First-principles data

NiCu₃Ir₄ (Fmm2) was studied in PET-OMat-S (machine-learned potential), where its volume equals 13 Å3/atom.

The (110) facet of Au₄Si (I4̄2m) (t_film = 4.0 Å) was studied in r2SCAN (remark: doubtful), where its work function Φ equals 4.6 eV.

Within r2SCAN, the (112̄0) facet of CuMgAs (P3m1) (t_film = 6.2 Å) is found to have a surface formation energy of 0.8 J/m².

Mg substituting for Zn in Ti2TaZn6 (P6/mmm) (1 in 18) was studied in HSE06, where its substitution energy equals 0.9 eV.

Within r2SCAN, a (101̄0) thin film of GaPdMg (with a thickness of about 8 Å, orientation given in the ordered crystal's own axes) is found to have a work function Φ of 4.3 eV.

Within r²SCAN+D3(BJ), a nanosheet of ZnSnSe₂ (P6₃mc) (3L) is found to have a mean nearest-neighbour distance of 2.546 angstrom, a thickness t measured between outermost atomic centres of 20.97 angstrom and an average layer spacing d_avg of 8.058 angstrom.

BaThSb2 (R-3m) was studied in HSE06, where its calculated energy gap equals 0.3 eV.

The (100) facet of CoMoP (Pnma) (t_film = 5.7 Å) was studied in r2SCAN, where its DOS near EF (about ±0.2 eV) equals 0.907 states/eV per atom.

Within r²SCAN+D4, a nanosheet of AsSeCl (P6₃mc) (5L) is found to have a cleavage energy of 0.4 J/m².

The (100) facet of Sn₄PbSeTe₄ (I4/mmm) (t_film = 8.8 Å) was studied in rev-vdW-DF2, where its CBM depth below vacuum equals 4.1 eV.

A neutral V_{Se} center (site 1 of 3) in SnGe₄Se₃Te₂ (Cm) (cell size N_atoms = 30) was studied in PBE0 (remark: doubtful), where its calculated largest energy gap near the Fermi level equals 0.596 eV and its calculated HOMO-LUMO energy gap ΔEHL equals 0.596 eV.

Within MACE-MPA-0 (machine-learned potential), a neutral V_{Nb} center (site 7 of 7) in Rh₃Nb₁₃ (Amm2) (niobium-rich, 32 atoms/cell) is found to have an energy of formation of 2.8 eV.